compound; system; method; remark; result
methylated amorphous SiO2 (a model of SiOCH), with 2.8 Si-CH3 and 1.4 OH per nm², carrying the product of O-H* + Ru(EtCp)(NC4H4) → O-Ru(EtCp)* + pyrrole; reaction Ru(EtCp)* + H2 → RuH* + EtCpH, 1.45 nm² cell; r2SCAN+rVV10; "not checked against measurements; one patch of a glass that a learned potential made; the reference surface relaxed to a lower form; the slab may have a lower form"; "energy of the separated products relative to the separated reactants 3.16 eV; overall reaction energy, separated reactants to separated products (annealed surface) 2.99 eV"
amorphous Al2O3 with 7.2 OH per nm²; reaction O-H* + Ru(acac)2(CO)2 → O-Ru(acac)(CO)2* + Hacac (Ru(acac)2(CO)2 = bis(acetylacetonato)dicarbonylruthenium), 2.22 nm² cell, gas at 10 Pa; transition-state theory on rev-vdW-DF2//r2SCAN+rVV10; "this method missed its lab check on sticking probabilities; one patch of a glass that a learned potential made; the slab has a lower form"; "log10(r_net / s⁻¹) per site at 150 °C, competing reactions neglected -9.5; log10(r_net / s⁻¹) per site at 250 °C, competing reactions neglected -7.7; log10(r_net / s⁻¹) per site at 350 °C, competing reactions neglected -6.9; log10(r_net / s⁻¹) per site at 450 °C, competing reactions neglected -6.3"